Crystal & Space group & Case & Method & Remark & E_surf [J m-2] \\
\hline
Y2Rh2In & Immm & (112) surface, ending in Rh over Y & r2SCAN meta-GGA & - & 1.17 \\
Sc2MgTi & P4/mmm & (101) surface, ending in half a plane of Ti over Sc & r2SCAN meta-GGA & - & 1.37 \\
scottyite (BaCu2Si2O7) & - & (0 1 1)-oriented surface, outermost layer O, subsurface O and Si & r2SCAN meta-GGA & - & 0.92 \\
Ba2H3I & P-3m1, trigonal & (10-10)-oriented surface, outermost layer a half layer of HI, subsurface BaH & r2SCAN meta-GGA & - & 0.45 \\
Sc3AlO & Cmcm & (010) surface, ending in half a plane of O over Sc & r2SCAN meta-GGA & - & 1.47 \\
Mg2PdIn & P4/mmm & (100) surface, ending in half a plane of PdIn over 2 Mg & r2SCAN meta-GGA & - & 1.07 \\
RbTbSe2 & R-3m, rhombohedral & (0001)-oriented surface, outermost layer a half layer of Rb, subsurface Se & r2SCAN+rVV10 & The ionisation energy lies outside the usual range, so it may be wrong & 0.59 \\
Aurivillius-phase strontium bismuth tantalate & Cmc21, orthorhombic & (1 0 0)-oriented surface, outermost layer a half layer of O, subsurface Bi & r2SCAN meta-GGA & - & 0.95 \\